First-principles data

SrAcFeO4 [I4mm], neutral H interstitial, 35-atom cell | DFT-PBEsol | mean density of states in a window of roughly ±0.4 eV centred on E$_F$: 0.334 states/eV per atom | spin polarization P close to the Fermi level: -56.19 % | total spin moment per cell: 16.06 μ_B | maximum local spin moment: 2.893 μ_B
BaYIn2 [P4/mmm], Sr substituting for Ba, 1 in 8 | DFT-HSE06 | mean density of states in a window of roughly ±0.4 eV centred on E$_F$: 0.530 states/eV per atom
MgAu$_3$Cu intermetallic [C2/c, No. 15] | DFT-PBEsol | mean density of states in a window of roughly ±0.4 eV centred on E$_F$: 0.295 states/eV per atom
Cu9Zn2Ge [P4/mmm], Cd substituting for Zn, 1 in 8 | HISS | mean density of states in a window of roughly ±0.4 eV centred on E$_F$: 0.203 states/eV per atom
magnesium lanthanum iridium silicide MgLa$_2$Ir$_4$Si$_3$ [C222, No. 21], Ni replacing Ir (site 2 of 3), 1 in 12 | HISS | mean density of states in a window of roughly ±0.4 eV centred on E$_F$: 0.441 states/eV per atom
cesium lead palladium chloride Cs$_2$PbPdCl$_6$ [Fm-3m, No. 225], neutral interstitial O, 40-atom cell | DFT-PBEsol | mean density of states in a window of roughly ±0.4 eV centred on E$_F$: 0.325 states/eV per atom
Ni [Fm-3m, No. 225], substitutional Nb dopant, 1 in 27 | r2SCAN+rVV10 | mean density of states in a window of roughly ±0.4 eV centred on E$_F$: 1.112 states/eV per atom | spin polarization P close to the Fermi level: -70.17 % | maximum local spin moment: 0.843 μ_B
Y$_2$NiAl intermetallic [P4/mmm, No. 123] | BEEF-vdW | mean density of states in a window of roughly ±0.4 eV centred on E$_F$: 0.654 states/eV per atom
TaRu$_2$Rh intermetallic [P4/mmm, No. 123], neutral Rh antisite on the Ta site, 32-atom cell | DFT-r2SCAN | mean density of states in a window of roughly ±0.4 eV centred on E$_F$: 0.905 states/eV per atom
Ba$_5$Sr$_5$Mg$_2$ intermetallic [C2/m, No. 12], neutral Mg monovacancy, 36-atom cell | DFT-HSE06 | mean density of states in a window of roughly ±0.4 eV centred on E$_F$: 1.176 states/eV per atom
Mg2Co3Ga [R-3m], neutral Ga-on-Co antisite, 24-atom cell | DFT-PBEsol | mean density of states in a window of roughly ±0.4 eV centred on E$_F$: 0.855 states/eV per atom | spin polarization P close to the Fermi level: -50.69 % | total spin moment per cell: 11.69 μ_B | maximum local spin moment: 1.244 μ_B
niobium silver fluoride Nb$_2$AgF$_{12}$ [P-1, No. 2] | DFT-r2SCAN | mean density of states in a window of roughly ±0.4 eV centred on E$_F$: 0.192 states/eV per atom
nickel copper antimonide Ni$_2$CuSb [Fm-3m, No. 225], neutral Cu antisite on the Ni site, 32-atom cell | DFT-PBEsol | mean density of states in a window of roughly ±0.4 eV centred on E$_F$: 0.493 states/eV per atom
ZrPd12Bi3 [P4/mmm] | r2SCAN+SOC (remark: doubtful: the average over energy may be far from the value at the Fermi level itself, and can even change the other way) | mean density of states in a window of roughly ±0.4 eV centred on E$_F$: 0.494 states/eV per atom
titanium platinum antimonide Ti$_{10}$PtSb$_5$ [I422, No. 97], neutral Ti antisite on the Sb site (next to 10 Ti), 32-atom cell | OFR2 | mean density of states in a window of roughly ±0.4 eV centred on E$_F$: 0.968 states/eV per atom
Sc$_4$PAsSb$_2$ [P2/m, No. 10] | DFT-HSE06 | mean density of states in a window of roughly ±0.4 eV centred on E$_F$: 0.138 states/eV per atom
B20 PtAl [P213], Sn substituting for Pt, 1 in 16 | DFT-HSE06 | mean density of states in a window of roughly ±0.4 eV centred on E$_F$: 0.194 states/eV per atom
RuNi4Ag3 [P1] | BEEF-vdW | mean density of states in a window of roughly ±0.4 eV centred on E$_F$: 1.307 states/eV per atom | spin polarization P close to the Fermi level: -43.09 % | maximum local spin moment: 0.606 μ_B
magnesium iridium phosphide MgIrP [P2$_1$/c, No. 14], Rh replacing Ir, 1 in 8 | mBEEF | mean density of states in a window of roughly ±0.4 eV centred on E$_F$: 0.204 states/eV per atom
ScRuFe2C [P4/mmm], neutral Fe vacancy, 30-atom cell | DFT-PBEsol | mean density of states in a window of roughly ±0.4 eV centred on E$_F$: 0.886 states/eV per atom | spin polarization P close to the Fermi level: -32.32 % | total spin moment per cell: 8.705 μ_B | maximum local spin moment: 1.272 μ_B
La2Ni3IrGe4 [P4mm], neutral Ni vacancy (4-fold site), 30-atom cell | r2SCAN+rVV10 | mean density of states in a window of roughly ±0.4 eV centred on E$_F$: 0.594 states/eV per atom
MoSi2-type Ti$_2$Pd, Lu replacing Ti, 1 in 18 | MS-PBEl | mean density of states in a window of roughly ±0.4 eV centred on E$_F$: 0.731 states/eV per atom
Y2InSn2 [P4/mbm], neutral In vacancy, 30-atom cell | DFT-HSE06 | mean density of states in a window of roughly ±0.4 eV centred on E$_F$: 0.376 states/eV per atom
Pt$_3$In$_2$ intermetallic [P6$_3$/mmc, No. 194], Ga replacing Pt, 1 in 24 | DFT-HSE06 | mean density of states in a window of roughly ±0.4 eV centred on E$_F$: 0.203 states/eV per atom
ScTiCu$_4$Al$_2$ intermetallic [I4$_1$/amd, No. 141] | DFT-PBEsol | mean density of states in a window of roughly ±0.4 eV centred on E$_F$: 0.318 states/eV per atom | modulus of rigidity (Hill average): 61.67 GPa | Young's modulus E in the Hill approximation: 160.3 GPa | elastic modulus C$_{11}$: 176.1 GPa | elastic modulus C$_{12}$: 110.6 GPa | elastic modulus C$_{13}$: 112.4 GPa
beta-Ti$_3$Au [Pm-3n, No. 223], Hf replacing Au, 1 in 8 | GAM | mean density of states in a window of roughly ±0.4 eV centred on E$_F$: 1.345 states/eV per atom
ScZn$_2$Ga intermetallic [P4/mmm, No. 123], In replacing Ga, 1 in 8 | r2SCAN+SOC | mean density of states in a window of roughly ±0.4 eV centred on E$_F$: 0.510 states/eV per atom
yttrium copper selenide Y$_2$CuSe [P2$_1$/m, No. 11], neutral Y monovacancy (7-fold site), 32-atom cell | DFT-HSE06 | mean density of states in a window of roughly ±0.4 eV centred on E$_F$: 0.506 states/eV per atom
Lu4Ru7Ge6 [Im-3m], neutral Ru-on-Lu antisite, 34-atom cell | optB88-vdW | mean density of states in a window of roughly ±0.4 eV centred on E$_F$: 0.753 states/eV per atom
InGa$_2$N$_2$As [Imm2, No. 44], neutral As monovacancy, 30-atom cell | HISS | mean density of states in a window of roughly ±0.4 eV centred on E$_F$: 0.092 states/eV per atom
HfW2Sn [P21/m] | DFT-r2SCAN | mean density of states in a window of roughly ±0.4 eV centred on E$_F$: 0.483 states/eV per atom
TaNbW$_6$ intermetallic [Cmmm, No. 65], neutral Nb antisite on the Ta site, 32-atom cell | DFT-r2SCAN | mean density of states in a window of roughly ±0.4 eV centred on E$_F$: 0.397 states/eV per atom